Computed values

At the r²SCAN level, an O atom (bonded to 2 In and 2 Zn; 2.58 Å from the defect) at interstitial H (charge -1; as H on metal; nearest metals Zn at 1.6 Å, Zn at 1.9 Å, In at 2.0 Å, Zn at 2.2 Å and In at 3.4 Å) in amorphous phase of In-Ga-Zn-O with 5:1:6 cation stoichiometry (remark: such values missed their lab check; a learned potential made the glass; usually not the lowest form at this charge) shows a ¹⁷O QCC (C_Q) of 2.24 MHz and a quadrupolar asymmetry parameter η_Q of 0.65.
At the HSE06 on r²SCAN geometries level, an O atom (bonded to 1 In, 1 Ga and 2 Zn; 3.73 Å from the defect) (the higher in coupling of 2 such) at an O vacancy (charge +2; the missing O was bonded to 2 In and 1 Zn; nearest metals In at 1.7 Å, In at 2.4 Å, Zn at 2.8 Å, Ga at 3.1 Å and Zn at 3.5 Å) in amorphous In-Ga-Zn oxide (In:Ga:Zn = 2:1:2) (remark: such values missed their lab check; a learned potential made the glass) shows a ¹⁷O QCC (C_Q) of 2.74 MHz.
According to r²SCAN, an O atom (bonded to 3 Ga and 1 Zn; 3.53 Å from the defect) at an O vacancy (charge +2; the missing O was bonded to 2 Ga and 2 Zn; nearest metals Ga at 2.2 Å, Ga at 2.4 Å, Zn at 2.5 Å, Zn at 2.8 Å and Ga at 3.4 Å) in amorphous gallium zinc oxide with an atomic Ga:Zn ratio of 5:1 (remark: such values missed their lab check; a learned potential made the glass) has a ¹⁷O QCC (C_Q) of 2.34 MHz and a quadrupolar asymmetry parameter η_Q of 0.22.
At the HSE06 on r²SCAN geometries level, an O atom (bonded to 3 Ga; 3.76 Å from the defect) at an O vacancy holding one H (charge +1; as H on metal; the missing O was bonded to 1 Ga and 2 Zn; nearest metals Zn at 2.0 Å, Ga at 2.1 Å, Zn at 2.3 Å, Ga at 2.9 Å and Ga at 3.2 Å) in amorphous gallium zinc oxide with an atomic Ga:Zn ratio of 1:1 (remark: such values missed their lab check; a learned potential made the glass; the sign means little, as η is near 1) shows a ¹⁷O QCC (C_Q) of -4.30 MHz.
According to HSE06 on r²SCAN geometries, an O atom (bonded to 2 In, 1 Ga and 1 Zn; 3.35 Å from the defect) at interstitial H (charge +1; as a hydroxyl; nearest metals In at 2.4 Å, In at 2.6 Å, Ga at 3.0 Å, In at 3.1 Å and In at 3.3 Å) in amorphous In-Ga-Zn oxide (In:Ga:Zn = 3:2:1) (remark: such values missed their lab check; a learned potential made the glass) has a ¹⁷O QCC (C_Q) of -3.04 MHz.
At the HSE06 on r²SCAN geometries level, an O atom (bonded to 3 Ga and 1 Zn; 3.09 Å from the defect) at interstitial H (charge -1; as a hydroxyl; nearest metals Ga at 2.4 Å, Ga at 2.6 Å, Ga at 2.8 Å, Ga at 2.9 Å and Ga at 3.1 Å) in amorphous gallium zinc oxide with an atomic Ga:Zn ratio of 2:1 (remark: such values missed their lab check; a learned potential made the glass; metals trap two of the electrons) shows a ¹⁷O QCC (C_Q) of 3.93 MHz.
According to HSE06 on r²SCAN geometries, an O atom (bonded to 3 In and 1 Zn; 2.91 Å from the defect) at an O vacancy with one H 4.1 Å away (charge +1; as H on metal; the missing O was bonded to 4 In; the metals nearest to the vacant site are In at 2.2 Å, In at 2.3 Å, In at 2.5 Å, In at 2.7 Å and Zn at 2.9 Å) in amorphous indium zinc oxide with an atomic In:Zn ratio of 5:1 (remark: such values missed their lab check; a learned potential made the glass) has a ¹⁷O QCC (C_Q) of 5.37 MHz.
According to HSE06 on r²SCAN geometries, an O atom (bonded to 1 In and 2 Ga; 3.94 Å from the defect) at an O vacancy (charge +2; the missing O was bonded to 1 In and 2 Ga; nearest metals In at 2.4 Å, Ga at 2.5 Å, Ga at 2.6 Å, Ga at 2.8 Å and Ga at 3.2 Å) in amorphous In-Ga oxide (In:Ga = 1:2) (remark: such values missed their lab check; a learned potential made the glass; includes a lasting rearrangement of the glass) has a ¹⁷O QCC (C_Q) of 5.35 MHz.
According to LAK on r²SCAN geometries, an O atom (bonded to 1 In, 1 Ga and 2 Zn; 2.72 Å from the defect) at an O vacancy (charge 0; the missing O was bonded to 2 In, 1 Ga and 1 Zn; nearest metals In at 2.3 Å, In at 2.4 Å, Zn at 2.5 Å, Ga at 3.0 Å and Zn at 3.2 Å) in amorphous phase of In-Ga-Zn-O with 2:1:3 cation stoichiometry (remark: such values missed their lab check; a learned potential made the glass; the sign means little, as η is near 1) has a ¹⁷O QCC (C_Q) of -2.40 MHz.
At the r²SCAN with semicore states level, an O atom (bonded to 2 In and 2 Zn at 1.99 to 2.18 Å) in amorphous In-Ga-Zn oxide (In:Ga:Zn = 3:1:1) (defect-free, quenched sample 6) (remark: such values missed their lab check; a learned potential made the glass) shows a ¹⁷O QCC (C_Q) of -1.94 MHz.
At the LAK on r²SCAN geometries level, an O atom (bonded to 4 In at 2.12 to 2.26 Å) in amorphous In-Ga oxide (In:Ga = 1:1) (defect-free, quenched sample 5) (remark: such values missed their lab check; a learned potential made the glass; the sign means little, as η is near 1) shows a ¹⁷O QCC (C_Q) of 2.54 MHz.
According to LAK on r²SCAN geometries, an O atom (bonded to 1 Ga and 2 Zn; 2.98 Å from the defect) at an O vacancy (charge 0; the missing O was bonded to 2 Ga and 2 Zn; nearest metals Ga at 1.5 Å, Ga at 1.6 Å, Zn at 2.5 Å, Zn at 2.8 Å and Zn at 3.3 Å) in amorphous phase of In-Ga-Zn-O with 1:1:4 cation stoichiometry (remark: such values missed their lab check; a learned potential made the glass; includes a lasting rearrangement of the glass; the sign means little, as η is near 1) has a ¹⁷O QCC (C_Q) of 3.93 MHz.
According to r²SCAN, an O atom (bonded to 1 Ga and 3 Zn; 3.39 Å from the defect) at interstitial H (charge -1; as a hydroxyl; nearest metals Zn at 2.2 Å, Zn at 2.3 Å, Zn at 2.3 Å, Zn at 2.4 Å and Zn at 2.5 Å) in amorphous gallium zinc oxide with an atomic Ga:Zn ratio of 1:5 (remark: such values missed their lab check; a learned potential made the glass; it may ionize in a larger cell; metals trap two of the electrons, and in HSE06 such forms are almost never as stable as charge +1) has a ¹⁷O QCC (C_Q) of 1.44 MHz and a quadrupolar asymmetry parameter η_Q of 0.46.
According to HSE06 on r²SCAN geometries, an O atom (bonded to 4 In; 3.41 Å from the defect) at an O vacancy (charge 0; the missing O was bonded to 2 In and 1 Ga; nearest metals Ga at 1.6 Å, In at 1.9 Å, In at 2.6 Å, Ga at 3.1 Å and In at 3.6 Å) in amorphous indium gallium oxide with an atomic In:Ga ratio of 2:1 (remark: such values missed their lab check; a learned potential made the glass) has a ¹⁷O QCC (C_Q) of 1.58 MHz.
According to HSE06 on r²SCAN geometries, an O atom (bonded to 3 In and 1 Zn; 3.00 Å from the defect) at an O vacancy holding two H (charge +2; as one H on metal and a hydroxyl; the missing O was bonded to 4 In; nearest metals In at 2.1 Å, In at 2.3 Å, In at 2.3 Å, In at 2.6 Å and Ga at 3.5 Å) in amorphous phase of In-Ga-Zn-O with 3:1:2 cation stoichiometry (remark: such values missed their lab check; a learned potential made the glass; the sign means little, as η is near 1) has a ¹⁷O QCC (C_Q) of 2.50 MHz.
According to LAK on r²SCAN geometries, an O atom (bonded to 1 Ga and 2 Zn; 3.70 Å from the defect) at an O vacancy holding one H (charge +1; as H on metal; the missing O was bonded to 2 Ga and 1 Zn; nearest metals Zn at 1.9 Å, Ga at 2.0 Å, Ga at 2.4 Å, Zn at 3.2 Å and Ga at 3.3 Å) in amorphous gallium zinc oxide with an atomic Ga:Zn ratio of 1:2 (remark: such values missed their lab check; a learned potential made the glass) has a ¹⁷O QCC (C_Q) of 4.83 MHz.
At the r²SCAN level, an O atom (bonded to 3 Ga; 3.63 Å from the defect) at interstitial H (charge +1; as a hydroxyl; nearest metals Ga at 2.5 Å, Ga at 2.5 Å, Ga at 2.8 Å, Ga at 2.9 Å and Ga at 3.2 Å) in Ga2O3 with an amorphous structure (remark: such values missed their lab check; a learned potential made the glass; includes a lasting rearrangement of the glass) shows a ¹⁷O QCC (C_Q) of 4.61 MHz and a quadrupolar asymmetry parameter η_Q of 0.55.
At the LAK on r²SCAN geometries level, an O atom (bonded to 3 Ga at 1.84 to 1.88 Å) in amorphous indium gallium oxide with an atomic In:Ga ratio of 1:5 (defect-free, quenched sample 5) (remark: such values missed their lab check; a learned potential made the glass) shows a ¹⁷O QCC (C_Q) of 4.46 MHz.
At the LAK on r²SCAN geometries level, an O atom (neighbours Ga at 1.85 Å (which has 4 O), Ga at 1.98 Å (5 O), In at 2.25 Å (5 O); 2.39 Å from the defect) at an O vacancy (charge +2; the missing O was bonded to 2 Ga and 1 Zn; nearest metals Zn at 2.1 Å, Ga at 2.4 Å, Zn at 2.9 Å, Ga at 2.9 Å and In at 3.1 Å) in InGaZnO4 with an amorphous structure (remark: such values missed their lab check; a learned potential made the glass) shows a ¹⁷O QCC (C_Q) of -3.56 MHz and a quadrupolar asymmetry parameter η_Q of 0.69.
At the LAK on r²SCAN geometries level, an O atom (bonded to 3 Ga at 1.83 to 2.02 Å) in amorphous phase of In-Ga-Zn-O with 1:3:2 cation stoichiometry (defect-free, quenched sample 6) (remark: such values missed their lab check; a learned potential made the glass) shows a ¹⁷O QCC (C_Q) of 3.01 MHz.
At the LAK on r²SCAN geometries level, an O atom (bonded to 1 In and 3 Zn; 2.91 Å from the defect) at interstitial H (charge -1; as H on metal; nearest metals Zn at 1.7 Å, Zn at 1.7 Å, Zn at 2.1 Å, Zn at 2.6 Å and In at 3.1 Å) in amorphous indium zinc oxide with an atomic In:Zn ratio of 1:5 (remark: such values missed their lab check; a learned potential made the glass; usually not the lowest form at this charge) shows a ¹⁷O QCC (C_Q) of -1.45 MHz.
At the HSE06 on r²SCAN geometries level, an O atom (bonded to 1 In and 3 Zn; 2.77 Å from the defect) at interstitial H (charge +1; as a hydroxyl; nearest metals In at 2.6 Å, In at 2.6 Å, In at 2.7 Å, Zn at 2.8 Å and Zn at 2.9 Å) in amorphous In-Zn oxide (In:Zn = 2:1) (remark: such values missed their lab check; a learned potential made the glass) shows a ¹⁷O QCC (C_Q) of 2.39 MHz.
At the LAK on r²SCAN geometries level, an O atom (bonded to 3 Ga and 1 Zn at 1.91 to 2.08 Å) in amorphous phase of In-Ga-Zn-O with 1:2:1 cation stoichiometry (defect-free, quenched sample 5) (remark: such values missed their lab check; a learned potential made the glass) shows a ¹⁷O QCC (C_Q) of -2.04 MHz.
According to r²SCAN, an O atom (bonded to 1 Ga and 3 Zn; 3.34 Å from the defect) at an O vacancy (charge +2; the missing O was bonded to 1 Ga and 3 Zn; nearest metals Ga at 2.0 Å, Zn at 2.1 Å, Zn at 2.7 Å, Zn at 2.8 Å and Ga at 3.4 Å) in amorphous In-Ga-Zn oxide (In:Ga:Zn = 1:3:6) (remark: such values missed their lab check; a learned potential made the glass) has a ¹⁷O QCC (C_Q) of 2.39 MHz and a quadrupolar asymmetry parameter η_Q of 0.60.